Simulation summary

## gallium zinc oxide (amorphous, 5 Ga per 1 Zn), H atom (neighbours Ga at 1.55 Å (which has 3 O), Zn at 1.93 Å (4 O), Zn at 2.15 Å (4 O); nearest O at 2.33 and 2.37 Å) at an O vacancy with one H 3.9 Å away (charge -1; as H on metal; the missing O was bonded to 2 Ga and 2 Zn; the metals nearest to the vacant site are Ga at 1.4 Å, Ga at 1.7 Å, Ga at 2.1 Å, Ga at 3.0 Å and Ga at 3.6 Å)
r²SCAN results
remark: such values missed their lab check, which had only other elements; a learned potential made the glass; metals trap two of the electrons
NQCC C_Q for ²H: 0.085 MHz
quadrupolar asymmetry: 0.24

## amorphous In-Ga-Zn oxide (In:Ga:Zn = 1:3:2), O atom (bonded to 2 In and 1 Ga at 1.83 to 2.15 Å), defect-free, quenched sample 6
HSE06 on r2SCAN geometries results
remark: such values missed their lab check; a learned potential made the glass
¹⁷O C_Q: 6.74 MHz

## a free-standing (110) film of 10 cation layers cut from zinc blende (F-43m) ZnO, indexed on a 4.5 × 4.5 × 4.5 Å cell, 2×2 cell, with 3 H2O taken up on each face per 58 Å² cell
PBEsol on r2SCAN+rVV10 geometries results
remark: not checked against measurements
E_rel (refs. bulk P63mc WZ and free H2O, 0 K): 22.8 meV per cation
energy difference between the parent bulk and wurtzite (P63mc), parent minus wurtzite: 13.9 meV per cation

## 2H-AlN, Na incorporated on the Al sublattice (Na(Al)), charge -1, spin 1/2, about Cs symmetry, nucleus: Al with 4 N at 1.87 to 1.88 Å, 1.88 Å from the atom with the most spin, mean of 2 alike
r2SCAN on HSE06 geometries results
²⁷Al quadrupolar coupling constant: 3.62 MHz
Voronoi atomic spin population ρ: -0.004 electrons

## indium gallium oxide (amorphous, 2 In per 1 Ga), In atom (bonded to 7 O; 3.75 Å from the defect) at interstitial H (charge -1; as a hydroxyl; nearest metals Ga at 2.3 Å, In at 2.4 Å, In at 2.5 Å, In at 2.7 Å and In at 2.8 Å)
r²SCAN results
remark: such values missed their lab check, which had only other elements; a learned potential made the glass; it may ionize in a larger cell; metals trap two of the electrons, and in HSE06 such forms are almost never as stable as charge +1
¹¹⁵In C_Q: -186 MHz
quadrupolar asymmetry: 0.45

## Pbcn GeO2 (001) slab model (α-PbO2 prototype, 6 cation layers, no substrate), indexed on a 4.3 × 5.3 × 4.8 Å cell, 2×1 cell, with 2 HF taken up on each face per 46 Å² cell
r2SCAN+rVV10 results
remark: not checked against measurements
mean bond length in cation plane 1 from each surface, averaged over both sides: 1.866 Å
mean bond length in cation plane 2 from each surface, averaged over both sides: 1.887 Å
mean bond length in cation plane 3 from each surface, averaged over both sides: 1.892 Å

## baddeleyite (ZrO2), Sc incorporated on the Zr sublattice adjacent to Cl incorporated on the O sublattice (Sc(Zr)–Cl(O)), charge -1, spin 1/2, on the O site with 3 Zr at a mean 2.09 Å, about C1 symmetry, nucleus: Zr with 6 O at 2.11 to 2.28 Å and 1 Cl at 2.44 Å, with the most spin
DD-PBE0 on HSE06 geometries results
remark: hardly checked against measurements for such a metal; much of the isotropic part may be the PAW potential's error; the isotropic part is numerically unsure by about 3 MHz; the orbital term is left out, and may be large; the isotropic part lacks core polarization
⁹¹Zr isotropic hyperfine coupling constant: 66.1 MHz

## adsorbed SiH2Cl2 on Si-terminated Mo3Si(110) carrying 5.9 pre-adsorbed I per nm², 1.35 nm² cell
optB88-vdW//rev-vdW-DF2 results
remark: the same calculation in rev-vdW-DF2 missed its lab check on clean surfaces; an adsorbed state may be short-lived; it binds differently on the clean surface
change in E_ads with respect to the pristine surface (positive = less strongly bound): 1.08 eV

## monoclinic HfO2, Sc incorporated on the Hf sublattice adjacent to F incorporated on the O sublattice (Sc(Hf)–F(O)), charge -1, spin 1/2, on the O site with 3 Hf at a mean 2.08 Å, about C1 symmetry, nucleus: O with 4 Hf at 2.12 to 2.28 Å, 2.13 Å from the atom with the most spin
r2SCAN on HSE06 geometries results
remark: in a test radical the isotropic part was over 25% off the all-electron value
isotropic part of the ¹⁷O hyperfine tensor: -9.52 MHz
anisotropic part b of the ¹⁷O hyperfine interaction (A∥ = a_iso + 2b): -6.87 MHz

## SnO2(110) (rutile, initially clean) following 1:2 O-to-Br exchange of 4.7 O/nm², 1.29 nm² cell
r2SCAN+rVV10 results
remark: sensitive to the slab's thickness
mean net atomic charge (Bader) of added Br with 2 Sn neighbors: -0.46 e
r(Br-Sn), average bond length for added Br atoms bonded to 2 Sn: 2.596 Å

## N interstitial near the SiO2/Si3N4 interface, 1.7 Å into the amorphous SiO2 from interface 1, bonded to 3 Si at charge +1, bonded to 2 Si at charge -3, Fermi level at the VBM of amorphous Si3N4, against N2 molecules
r²SCAN results
remark: one site in one model; includes a wider rearrangement of the stack; its depth differs with its charge; not checked against measurements
E_f (q = -1): 4.28 eV

## the gas-phase protolysis YCl3 + HI → YCl2I + HCl
CCSD(T)//ωB97X-D3(BJ) results
remark: the same calculation in ωB97M-V missed its lab check on transition metals' reaction enthalpies
H(products) − H(reactants) at 298 K: 5.7 kJ/mol